Computed values

Calculations on a neutral aluminum-on-phosphorus antisite in Al2NP (space group R-3m, No. 166) (28-atom cell) with PBE yield a near-Fermi-level density of states (DOS, window half-width ≈ 0.4 eV) of 0.145 states/eV per atom. With r²SCAN, we obtain for Ni substituting for Si (site 8 of 8) in Hf4ZrTi2IrSi8 (space group Pm) (1 in 16) a near-Fermi-level density of states (DOS, window half-width ≈ 0.4 eV) of 0.403 states/eV per atom. With r²SCAN, we obtain for vanadium replacing tantalum in N2NbTa (space group P-6m2, No. 187) (1 in 9) a near-Fermi-level density of states (DOS, window half-width ≈ 0.4 eV) of 0.174 states/eV per atom. With PBEsol, we obtain for the neutral germanium vacancy in C2GeSi2Sn (space group I-4m2, No. 119) (54-atom cell) a near-Fermi-level density of states (DOS, window half-width ≈ 0.4 eV) of 0.138 states/eV per atom. Calculations on the neutral gold vacancy in AuCuFe2Ni2 (space group Pm, No. 6) (36-atom cell) with r2SCAN+rVV10 yield a near-Fermi-level density of states (DOS, window half-width ≈ 0.4 eV) of 0.796 states/eV per atom, a spin polarization near the Fermi level of -61.58 % and a highest spin magnetic moment among all atomic sites of 3.080 μ_B. Calculations on AsNbP (space group Cm, No. 8) with PBEsol yield a near-Fermi-level density of states (DOS, window half-width ≈ 0.4 eV) of 0.153 states/eV per atom. Calculations on Cr3Si (space group Pm-3n) with PBE yield a near-Fermi-level density of states (DOS, window half-width ≈ 0.4 eV) of 0.709 states/eV per atom. Calculations on Ta2TiC3 (space group P-3m1) with LDA yield a near-Fermi-level density of states (DOS, window half-width ≈ 0.4 eV) of 0.319 states/eV per atom. Calculations on FeMnNi2 (space group Pmmm, No. 47) with PBEsol yield a near-Fermi-level density of states (DOS, window half-width ≈ 0.4 eV) of 0.961 states/eV per atom and a highest spin magnetic moment among all atomic sites of 2.739 μ_B. With PBEsol, we obtain for germanium replacing gallium (site 3 of 6) in Ga3N2P (space group P3m1, No. 156) (1 in 18) a near-Fermi-level density of states (DOS, window half-width ≈ 0.4 eV) of 0.114 states/eV per atom. Calculations on a neutral O interstitial in Cr2Se3 (space group R-3) (30-atom cell) with PBEsol (remark: doubtful: the average over energy may be far from the value at the Fermi level itself, and can even change the other way) yield a near-Fermi-level density of states (DOS, window half-width ≈ 0.4 eV) of 0.298 states/eV per atom. Calculations on the neutral tungsten vacancy (site 1 of 2) in CrMoN4W2 (space group P3m1, No. 156) (32-atom cell) with PBE (remark: doubtful) yield a near-Fermi-level density of states (DOS, window half-width ≈ 0.4 eV) of 0.447 states/eV per atom, a spin polarization near the Fermi level of 7.10 %, a total spin magnetic moment of the cell of 0.801 μ_B and a highest spin magnetic moment among all atomic sites of 2.150 μ_B. Calculations on Hf2Ti4C3N3 (space group Cm) with r2SCAN+rVV10 yield a near-Fermi-level density of states (DOS, window half-width ≈ 0.4 eV) of 0.286 states/eV per atom. With PBEsol, we obtain for AsFeLi (space group P4/nmm, No. 129) a near-Fermi-level density of states (DOS, window half-width ≈ 0.4 eV) of 0.669 states/eV per atom, a spin polarization near the Fermi level of -25.25 % and a highest spin magnetic moment among all atomic sites of 0.314 μ_B. With r2SCAN+rVV10, we obtain for lead replacing niobium in MoN4NbZr2 (space group Pmm2, No. 25) (1 in 4) a near-Fermi-level density of states (DOS, window half-width ≈ 0.4 eV) of 0.333 states/eV per atom. Calculations on nitrogen replacing oxygen (site 1 of 4) in Ag3Ba2LaO7 (space group Pmmm, No. 47) (7.14% N) with PBE yield a near-Fermi-level density of states (DOS, window half-width ≈ 0.4 eV) of 0.347 states/eV per atom.